1. Al3NAs2 (No. 156): PBE+D2 E_f -0.4 eV atom⁻¹
2. ordered InSe0.5S0.5 (No. 187): PET-MAD-S 1.6+D3(BJ) (machine-learned potential) E_f -0.7 eV atom⁻¹